DFT results

At the HSE level, an N vacancy with added H near the interface of Si3N4 on the polar faces of GaN (1.5 Å into the amorphous Si3N4 from interface 1, the Ga face, (0001), of GaN against Si3N4) (remark: one site in one model; a metastable level; the passivant doesn't stay bonded at the defect; the defect moves or rebonds away from this site; this method missed its lab check) shows a (+2/+1) charge transition level above the VBM of GaN of 2.25 eV.

According to HSE, a Ga vacancy near the interface of Al2SiO5 on GaN(0001) (3.5 Å into the GaN from interface 1, the Ga face, (0001), of GaN against Al2SiO5, at a site bonded to 4 N) (remark: one site in one model; a metastable level; this method missed its lab check) has a (0/-1) charge transition level above the VBM of GaN of 1.53 eV, a CTL (0/-1) depth below the GaN CBM of 1.68 eV, a (0/-1) charge transition level above the VBM of amorphous Al2SiO5 of 2.32 eV, a depth of the (0/-1) defect level below the conduction band edge of amorphous Al2SiO5 of 3.40 eV, a (-1/-2) charge transition level above the VBM of GaN of 1.87 eV and a CTL (-1/-2) depth below the GaN CBM of 1.34 eV.

According to TASK, an O vacancy with added N near the interface of SiO2 on the polar faces of GaN (amorphous SiO2 on GaN(0001) (Ga face), interface no. 1, 0.7 Å from the interface into the SiO2) (remark: one site in one model; the same calculation in HSE06 missed its lab check) has a (0/-1) charge transition level above the VBM of GaN of 1.42 eV.